[GGA-PBE] ordered Cd0.5Zn0.5Se (P3m1): ΔE_f = -0.64 eV/atom
[GGA-PBEsol] Pb3TiZr2O9 (lead titanium zirconium oxide) (Cmmm): ΔE_f = -2.49 eV/atom
[MACE-MPA-0 (machine-learned potential)] ScAlO3 (C2/m): ΔE_f = -3.43 eV/atom
[GGA-PBEsol] Li6SiWTe8 (P-42m) (remark: doubtful: it includes the strain energy of another functional's geometry): ΔE_f = -0.41 eV/atom
[PET-OMat-S+D3(BJ) (machine-learned potential)] ordered InSe0.625S0.375 (Pm): ΔE_f = -0.53 eV/atom
[DFT-LDA] Ce2RuInO6 (cerium ruthenium indium oxide) (P4/mmm) (remark: doubtful: it includes the strain energy of another functional's geometry): ΔE_f = -2.29 eV/atom
[DFT-LDA] 2H-tantalum diselenide (remark: doubtful: it includes the strain energy of another functional's geometry): ΔE_f = -0.83 eV/atom
[GGA-PBEsol] Fe3CoMn2 (P3m1): ΔE_f = 0.01 eV/atom
[GGA-PBE] YScV2O6 (yttrium scandium vanadium oxide) (P-3m1), FM state: ΔE_f = -2.86 eV/atom
[GGA-PBEsol] Sn2SbCl (P-6m2): ΔE_f = -0.31 eV/atom
[PET-OMat-S+D3(BJ) (machine-learned potential)] In2TeSe (R3m): ΔE_f = -0.37 eV/atom
[r²SCAN] Pb2BiNbO6 (lead bismuth niobium oxide) (P4/mmm) (remark: doubtful: it includes the strain energy of another functional's geometry): ΔE_f = -1.62 eV/atom
[GGA-PBEsol] zinc telluride (ZnTe) (P6_3mc), initially P63mc, polymorph 2: ΔE_f = -0.39 eV/atom; vs lab value: ZnTe (F-43m): formation enthalpy -119.3 kJ/mol (298 K)
[DFT-LDA] SnGeTi4O12 (C2) (remark: doubtful: it includes the strain energy of another functional's geometry): ΔE_f = -2.68 eV/atom
[r²SCAN] TiMo2PtTe8 (titanium molybdenum platinum telluride) (Pmm2) (remark: doubtful: it includes the strain energy of another functional's geometry): ΔE_f = -0.38 eV/atom
[SevenNet-l3i5 (machine-learned potential)] Ba3Ti2SnO9 (barium titanium tin oxide) (Amm2): ΔE_f = -2.78 eV/atom
[PET-OMat-S (machine-learned potential)] MoSnTe4 (molybdenum tin telluride) (P3m1) (remark: doubtful: it includes the strain energy of another functional's geometry): ΔE_f = 0.01 eV/atom
[SevenNet-l3i5 (machine-learned potential)] WMoSi2C4 (P3m1), ordered P3m1 structure with 30% unlike-atom pairs: ΔE_f = 0.18 eV/atom
[GGA-PBEsol] InAl3N3As (P3m1): ΔE_f = -0.60 eV/atom
[GGA-PBEsol] InGa2As3 (indium gallium arsenide) (Cmc2_1): ΔE_f = -0.26 eV/atom
[DFT-LDA] Rb2InGaSe4 (rubidium indium gallium selenide) (I-42m): ΔE_f = -0.93 eV/atom
[WC] La2FeAlO6 (Fm-3m) (remark: doubtful: it includes the strain energy of another functional's geometry): ΔE_f = -2.91 eV/atom
[PET-OMat-S (machine-learned potential)] intermetallic Li2AgIn (F-43m): ΔE_f = -0.31 eV/atom
[GGA-PBE] MgFeNi2B2 (C222): ΔE_f = -0.28 eV/atom
[TPSS] LiSbSe2 (P3m1) (remark: doubtful: it includes the strain energy of another functional's geometry): ΔE_f = -0.59 eV/atom
[PET-OMat-S (machine-learned potential)] GaAl2B2N5 (R3m): ΔE_f = -0.84 eV/atom
[revPBE] BaCaZr2O6 (barium calcium zirconium oxide) (Imm2) (remark: doubtful: it includes the strain energy of another functional's geometry): ΔE_f = -3.09 eV/atom
[SevenNet-0+D3(BJ) (machine-learned potential)] TiSnS4 (P3m1): ΔE_f = -0.95 eV/atom
[DFT-LDA] GeSi2N4 (I-42d) (remark: doubtful: it includes the strain energy of another functional's geometry): ΔE_f = -0.98 eV/atom
[PET-OMat-S (machine-learned potential)] intermetallic RuNiPt2 (P4/mmm): ΔE_f = 0.12 eV/atom
[PET-OMat-S (machine-learned potential)] ordered Nb0.75Ta0.25Co3 (P4/mmm): ΔE_f = -0.17 eV/atom
[MACE-MPA-0 (machine-learned potential)] tantalum tetrachloride (TaCl4) (P4/mcc): ΔE_f = -1.34 eV/atom; vs lab value: TaCl4 (phase not stated): formation enthalpy -711.28 kJ/mol (single crystal, 298 K)